Calculated properties

crystal, functional, remark, result
amorphous InGaZnO4 of low density (5.24 g/cm³), DFT (r2SCAN), a learned potential made the glass, share of Ga atoms that are 4-coordinate 89 %; share of Ga atoms that are 5-coordinate 11 %
4:1:1 amorphous In-Ga-Zn oxide (In:Ga:Zn atomic ratio), DFT (r2SCAN), a learned potential made the glass, share of Ga atoms that are 4-coordinate 55 %; share of Ga atoms that are 5-coordinate 39 %; share of Ga atoms that are 6-coordinate 6 %
amorphous Ga-Zn oxide (Ga:Zn = 1:1), DFT (r2SCAN), a learned potential made the glass, share of Ga atoms that are 4-coordinate 81 %; share of Ga atoms that are 5-coordinate 18 %; share of Ga atoms that are 6-coordinate 0 %
1:1:1 amorphous In-Ga-Sn oxide (In:Ga:Sn atomic ratio), DFT (r2SCAN), a learned potential made the glass; not checked against measurements, share of Ga atoms that are 4-coordinate 59 %; share of Ga atoms that are 5-coordinate 38 %; share of Ga atoms that are 6-coordinate 4 %